Calculated properties

crystal; space group; method; result
hexagonal AgZn3; P6_3/mmc; phonons alone in PBEsol, at 300 K; electron mean free path at 300 K 18.7 nm
RbCu2TaTe4; Ama2; r2SCAN+rVV10; "maximum n⁷p²/(ρv) for Brillouin scattering 3046.6 10⁻⁹ m² s/kg; dn_avg/dP 90.17 10⁻³ per GPa; highest AO figure of merit for longitudinal acoustic waves 620.47 10⁻¹⁵ s³/kg"